Simulation summary

Task: estimate the r2SCAN+rVV10 result for paraelectric SbSI.
Answer: density 5.17 g cm⁻³ and cohesion energy 2.82 eV/atom
When SbSI (Pnma) is measured, the density is 5.33 g/cm³ (308 K, X-ray).

Q: What does r2SCAN meta-GGA give for RbLaHf2O6 in I-42m?
A: The density is 8.11 g cm⁻³, the energy above the lowest-energy combination of other phases is 52 meV/atom and the cohesion energy is 6.93 eV/atom.